C11b MoSi2(110) / 2 atomic planes of rock-salt TiN(001) / C11b MoSi2(110) junction, stacking sequence from the bottom, 6:12:6 surface-cell match, coherency strain at most 2.5%, relative azimuthal rotation of close-packed rows between neighbours 3° then 3°
functional: r2SCAN
remark: an idealized interface
net Bader charge per area of the lower MoSi2: -1.4 e/nm²
net Bader charge per area of the TiN: 2.8 e/nm²
net Bader charge per area of the upper MoSi2: -1.4 e/nm²

C11b MoSi2(110) / 4 atomic planes of bcc Ta(110) / C11b MoSi2(110) junction, stacking sequence from the bottom, 3:7:3 surface-cell match, coherency strain at most 2.1%, relative azimuthal rotation of close-packed rows between neighbours 6° then 6°
functional: r2SCAN
remark: an idealized interface
net Bader charge per area of the lower MoSi2: -3.8 e/nm²
net Bader charge per area of the Ta: 7.6 e/nm²
net Bader charge per area of the upper MoSi2: -3.8 e/nm²

C11b MoSi2(110) / one sheet of h-BN / C11b MoSi2(110) junction, listed from the bottom up, matched at 1:3:1 surface cells, strained by up to 2.2%, close-packed rows parallel, taking the sheet's zigzag rows
functional: r2SCAN+rVV10
remark: an idealized interface
net Bader charge per area of the lower MoSi2: 0.8 e/nm²
net Bader charge per area of the h-BN: -1.5 e/nm²
net Bader charge per area of the upper MoSi2: 0.8 e/nm²